Simulation summary

formula	space group	case	method	remark	result	observed
niobium disulfide	#186	isolated sheet, number of layers: 1	LDA (VWN)	-	calculated band gap 0.00 eV	bulk NbS2 (2H, P63/mmc): band gap 0 eV (a metal, no gap)
ordered Sn0.5Ge0.5Se2	#10	-	PBE+D3(BJ)	-	volume 23.7 Å³ per atom	-
rock salt zirconium nitride	#225	(110)-oriented surface, thickness t = 9.8 Å	GGA-PBE	-	mean distance to the nearest neighbour 2.219 Å; distance between the film's outermost nuclei 7.952 Å; shortest distance between two atoms 2.179 Å	-
MgGeTiSnO6	#146	-	r2SCAN meta-GGA	doubtful	mean electron effective mass 0.82 electron masses	-